{"formula": "monoclinic P21/c HfO₂ with 6.25% cation-site Mn doping and 3.12% of O sites vacant for charge compensation", "case": "fully relaxed, single Hf₃₀Mn₂O₆₂ SQS", "xc": "r²SCAN+rVV10", "average Z*_Born(Mn) [e]": 2.40, "average Z*_Born(Hf) [e]": 5.09, "average Z*_Born(O) [e]": -2.54}
{"formula": "ZrO₂ in the tetragonal P42/nmc structure with Mn replacing 6.25% of the cations, charge-balanced by vacancies on 3.12% of the O sites", "case": "fully relaxed, single Zr₃₀Mn₂O₆₂ SQS", "xc": "r²SCAN+rVV10", "average Z*_Born(Mn) [e]": 2.53, "average Z*_Born(Zr) [e]": 5.38, "average Z*_Born(O) [e]": -2.69}